Calculated properties

MACE-MPA-0 (machine-learned potential) predicts that TaTi2Ge3 (space group Pmmm) has a lowest zone-center optical phonon frequency (negative if imaginary) of -106.6 1/cm.
HSE06 predicts that Ni4Sr3BaSi4 (space group I4mm) (at 4 GPa) has a lowest zone-center optical phonon frequency (negative if imaginary) of 79.02 1/cm.
PBEsol gives InPd3 (space group Pm-3m) (uniaxial strain ∥ [001]: -1%) a lowest zone-center optical phonon frequency (negative if imaginary) of 122.6 1/cm.
PET-MAD-S 1.6 (machine-learned potential) predicts that Bi2O2Se (space group I4/mmm) (+4.5% [001]/[110] shear strain) has a lowest zone-center optical phonon frequency (negative if imaginary) of 42.97 1/cm.
PET-OMAD-S (machine-learned potential) gives Mo3IrCuAl3 (space group P3m1) a lowest zone-center optical phonon frequency (negative if imaginary) of 86.05 1/cm.
LDA gives CIN (space group R3m) a lowest zone-center optical phonon frequency (negative if imaginary) of 165.1 1/cm.
HSE06 predicts that CuNiSr2Sb2 (space group P-6m2) has a lowest zone-center optical phonon frequency (negative if imaginary) of 61.43 1/cm.
r2SCAN predicts that PbTa2 (space group I4/mmm) ((110)-plane biaxial strain: -1.2%) has a lowest zone-center optical phonon frequency (negative if imaginary) of 119.3 1/cm.
r2SCAN gives GaCuSiSe4 (space group I-4) a lowest zone-center optical phonon frequency (negative if imaginary) of 73.88 1/cm, an average κ_L at 300 K of 7.066 W/m·K, a κ_L (⊥ c, 300 K) of 6.189 W/m·K, a κ_ph ∥ c at 300 K of 8.820 W/m·K and a mean κ_lat of the monoisotopic crystal at T = 300 K of 7.196 W/m·K.
LDA gives In2IBr (space group P-1) a lowest zone-center optical phonon frequency (negative if imaginary) of 17.88 1/cm.
r2SCAN predicts that ZrBi2CaO6 (space group R3) has a lowest zone-center optical phonon frequency (negative if imaginary) of 74.79 1/cm, an orientationally averaged electronic relative permittivity ε_r,∞ of 5.068, a directionally averaged long-wavelength refractive index of 2.251 and a double refraction (n_e − n_o) of -0.067.
rev-vdW-DF2 predicts that InAgCa2 (space group P4/mmm) has a lowest zone-center optical phonon frequency (negative if imaginary) of 74.94 1/cm.
r2SCAN predicts that anti-ThCr2Si2-type BiLa2O2 ((001)-plane biaxial strain: -1.6%) has a lowest zone-center optical phonon frequency (negative if imaginary) of 62.43 1/cm.
r2SCAN predicts that WNb4 (space group R-3m) has a lowest zone-center optical phonon frequency (negative if imaginary) of 144.2 1/cm.
PBEsol gives NbW2Ta2 (space group I4mm) a lowest zone-center optical phonon frequency (negative if imaginary) of 80.86 1/cm, a phonon-limited basal-plane resistivity at 300 K of 7.725 micro-ohm cm, a phonon-limited electrical resistivity ρ_c at 300 K of 11.46 micro-ohm cm, a λ of 0.498 and an average distance an electron travels between collisions at 300 K of 8.482 nm.
SevenNet-l3i5 (machine-learned potential) gives NbNiP2 (space group P63/mmc) a lowest zone-center optical phonon frequency (negative if imaginary) of 107.0 1/cm.
PBEsol predicts that In3GaBi4 (space group I-42m) has a lowest zone-center optical phonon frequency (negative if imaginary) of 22.90 1/cm.
PBEsol gives Cd3MgS2Se2 (space group R3m) (ε_biax = +2% in the (0001) plane, all other strains zero) a lowest zone-center optical phonon frequency (negative if imaginary) of -50.19 1/cm.
r2SCAN predicts that ZnAg2GeTe4 (space group I-42m) has a lowest zone-center optical phonon frequency (negative if imaginary) of 33.68 1/cm, an average κ_L at 300 K of 1.601 W/m·K, a κ_L (⊥ c, 300 K) of 1.757 W/m·K, a κ_ph ∥ c at 300 K of 1.289 W/m·K and a mean κ_lat of the monoisotopic crystal at T = 300 K of 1.618 W/m·K.
PBEsol predicts that Heusler Co2TiGe (ε_biax = +2% in the (110) plane, all other strains zero) has a lowest zone-center optical phonon frequency (negative if imaginary) of 191.9 1/cm.
r2SCAN predicts that SnHgAg2STe3 (space group Cm) has a lowest zone-center optical phonon frequency (negative if imaginary) of 20.27 1/cm.
WC predicts that BaMnGa2Ge (space group P4/mmm) has a lowest zone-center optical phonon frequency (negative if imaginary) of 93.57 1/cm.
PBEsol gives SnPd2La2 (space group Immm) a lowest zone-center optical phonon frequency (negative if imaginary) of 81.85 1/cm, a λ of 0.243 and an average distance an electron travels between collisions at 300 K of 8.666 nm.
PBEsol predicts that CaS3 (space group Aea2) has a lowest zone-center optical phonon frequency (negative if imaginary) of -55.24 1/cm.